Computed values

rev-vdW-DF2 run on bare AlN(10-10), band of the C-H stretch of CH3 bonded to N (the 6th highest in wavenumber of 6 such; one mode per cell) at the reacting site after the step Hf(NMe2)4 → Hf(NMe2)3* + NMe2*, 0.9 nm² cell (remark: the product may have lower forms) finished: harmonic frequency = 2470 1/cm
rev-vdW-DF2 run on (101) surface of α-cristobalite SiO2 with 4.9 Q³ silanols/nm², band of the torsion of OH bonded to Si (mixed with the bend of OH bonded to Hf; one mode per cell) at the reacting site after the step Hf-O-H* + Ti(OMe)4 → Hf-O-Ti(OMe)3* + MeOH (earlier: HfCl4 binds at O-H and loses Cl as HCl, then H2O replaces the grafted group's Cl with OH, releasing HCl (three times)), cell area 1.6 nm² (remark: such values missed their lab check in r2SCAN+rVV10; the product may have lower forms) finished: harmonic frequency = 956 1/cm